Simulation summary

K2SrCd2Te4 (C2/m), -2.4% biaxial strain in the (010) plane / r²SCAN / energy relative to the unstrained cell 5.782 meV/atom / mean in-plane stress, positive in tension -0.994 GPa
Ag3C6CdKN6 (P312, trigonal), (0001)-plane biaxial strain: +1.5%, cell clamped out of plane / MACE-MPA-0 (machine-learned potential) (remark: doubtful: it relaxed to a cell whose proportions differ from the given one's by over 8%) / energy relative to the unstrained cell 1.212 meV/atom / mean in-plane stress, positive in tension 0.577 GPa